Calculated properties

Task: estimate the PET-OMAD-S (machine-learned potential) result for the Li_Zn defect (site 3 of 3) in Zn5CdTe6 (No. 115) (1 in 10).
Answer: substitution energy E_sub -0.17 eV

Task: estimate the PBEsol+D3 result for the Cu_Cd defect in ZnCd2Se3 (No. 44) (1 in 10) (remark: doubtful: it includes the strain energy of another functional's geometry).
Answer: substitution energy E_sub 1.68 eV

Q: What does TM give for Ga substituting for In (site 2 of 3) in In5Se6 (C2/m) (1 in 15) (remark: doubtful: it includes the strain energy of another functional's geometry)?
A: The substitution energy E_sub is 0.28 eV.

Task: estimate the DFT (r2SCAN) result for Zn substituting for Al (site 1 of 4) in Al6As5Sb (Pmm2) (1 in 12).
Answer: substitution energy E_sub 1.11 eV

Task: estimate the DFT-PBEsol result for the Ni_In defect in In2Au (No. 225) (1 in 16) (remark: doubtful).
Answer: substitution energy E_sub 1.43 eV

Q: What does SOGGA give for the Ga_Zn defect in Al2ZnCu2 (No. 13) (1 in 6) (remark: doubtful: it includes the strain energy of another functional's geometry)?
A: The substitution energy E_sub is -0.17 eV.

Task: estimate the AM05 result for the Ca_Sc defect in RuScK2O6 (No. 225) (1 in 4) (remark: doubtful: it includes the strain energy of another functional's geometry).
Answer: substitution energy E_sub 3.08 eV

Q: What does MACE-MPA-0 (machine-learned potential) give for the P_N defect in cuprous nitrate (No. 167) (1 in 8)?
A: The substitution energy E_sub is -4.91 eV.

Task: estimate the DFT-PBEsol result for Zn substituting for Ge in Ca3Ru4Ge4 (I-43m) (1 in 12).
Answer: substitution energy E_sub 1.65 eV

Q: What does hybrid DFT (HSE06) give for the Lu_Sc defect in Cu4Ni2Sc (No. 139) (1 in 4) (remark: doubtful: it includes the strain energy of another functional's geometry)?
A: The substitution energy E_sub is -0.13 eV.

Task: estimate the r²SCAN-L result for the W_Ta defect (16-fold site) in Co7Nb3Ta3 (No. 160) (1 in 12) (remark: doubtful: it includes the strain energy of another functional's geometry).
Answer: substitution energy E_sub 0.56 eV

Q: What does hybrid DFT (HSE06) give for the Au_Rh defect in InRh4NbMg2 (No. 123) (1 in 16) (remark: doubtful: it includes the strain energy of another functional's geometry)?
A: The substitution energy E_sub is 1.71 eV.

Task: estimate the PET-OMat-S (machine-learned potential) result for the Ga_Sn defect in SnPd6Te2 (No. 8) (1 in 4).
Answer: substitution energy E_sub 0.06 eV

Q: What does DFT (LDA) give for the In_Al defect (site 4 of 4) in Al4Ga4As7Sb (No. 8) (1 in 8) (remark: doubtful: it includes the strain energy of another functional's geometry)?
A: The substitution energy E_sub is 0.67 eV.

Q: What does DFT-PBEsol give for C substituting for N in Ca3N (P63/mcm) (1 in 6)?
A: The substitution energy E_sub is 3.28 eV.

Task: estimate the hybrid DFT (HSE06) result for the Ca_Cu defect in HgCu2SiS4 (No. 31) (1 in 8) (remark: doubtful: it includes the strain energy of another functional's geometry).
Answer: substitution energy E_sub -1.43 eV